Simulation summary

| crystal | space group | system | theory | remark | specific surface energy [J m⁻²] | measured |
|---|---|---|---|---|---|---|
| ordered GeS0.5Te0.5 | Cm | (010) facet, 8.0 Å thick film | DFT-PBEsol | - | 0.3 | - |
| CaBGeP | P4/nmm | (100) facet, 4.0 Å thick film | MACE-MPA-0 (machine-learned potential) | - | 0.6 | - |
| NbVO5 | Cm | (010) facet, 9.2 Å thick film | PET-MAD-S 1.6 (machine-learned potential) | - | 0.7 | - |
| tungsten | Im-3m | (110) facet, 9.0 Å thick film | PET-MAD-S 1.6 (machine-learned potential) | - | 3.5 | W (bcc, Im-3m): mean surface energy = 2.8 J/m² |
| zinc-blende gallium nitride | F-43m | (110) facet, 11.1 Å thick film | PET-OMat-S (machine-learned potential) | - | 1.8 | - |
| In3GaN3As | P3m1 | (11-20) facet, 8.9 Å thick film | revPBE+D3(BJ) | doubtful: it includes the strain energy of another functional's geometry | 0.8 | - |
| CdHgAsI | R3m | (11-20) surface, 4.4 Å film | vdW-DF-cx | doubtful: it includes the strain energy of another functional's geometry | 0.3 | - |
| TiNbInC | P-6m2 | (11-20) facet, 4.7 Å thick film | PET-OMat-S (machine-learned potential) | - | 2.1 | - |
| NaMnF4 | P21/c | (001) surface, 5.6 Å film | DFT-PBE | - | 0.2 | - |
| marcasite-type ruthenium diantimonide | - | (100) facet, 6.0 Å thick film | DFT-PBE | - | 1.6 | - |
| half-Heusler HfNiSi | - | (110) facet, 4.0 Å thick film | PET-OMat-S (machine-learned potential) | - | 2.1 | - |
| cubic palladium diselenide | - | (001) facet, 6.3 Å thick film | PET-OMat-S (machine-learned potential) | - | 0.2 | - |
| B2 ScRu | - | (110) facet, 4.5 Å thick film | DFT-r2SCAN | doubtful: it includes the strain energy of another functional's geometry | 2.1 | - |
| TiWNi2 | P4/mmm | (110) facet, 3.7 Å thick film | DFT-PBEsol | - | 2.4 | - |
| B2 cobalt aluminide | - | (110) facet, 5.9 Å thick film | DFT-r2SCAN | doubtful: it includes the strain energy of another functional's geometry | 2.5 | - |
| zircon-type lutetium phosphate | I41/amd | (110) facet, 7.2 Å thick film | DFT-PBE | doubtful: it includes the strain energy of another functional's geometry | 0.9 | - |
| NaYS2 | R-3m | (11-20) surface, 6.0 Å film | DFT-r2SCAN | - | 1.0 | - |
| beta-NaFeO2-type magnesium silicon nitride | - | (010) facet, 12.9 Å thick film | PET-OMat-S (machine-learned potential) | - | 1.9 | - |
| ZrTi2N3 | I4/mmm | (110) facet, 6.5 Å thick film | MACE-MPA-0 (machine-learned potential) | - | 1.3 | - |
| InTaO2S2 | Cmmm | (100) facet, 6.8 Å thick film | SevenNet-l3i5 (machine-learned potential) | - | 0.5 | - |
| TaWN2 | P-6m2 | (11-20) surface, 4.3 Å film | PET-MAD-S 1.6 (machine-learned potential) | - | 2.6 | - |
| MoFe2B4 | Immm | (001) facet, 12.5 Å thick film | SevenNet-l3i5 (machine-learned potential) | - | 2.4 | - |
| C38-type manganese aluminum germanide | - | (100) facet, 5.8 Å thick film | DFT-PBEsol | - | 1.7 | - |
| magnesium germanium nitride | P3m1 | (11-20) facet, 9.7 Å thick film | PBE+D3(BJ) | doubtful: it includes the strain energy of another functional's geometry | 1.4 | - |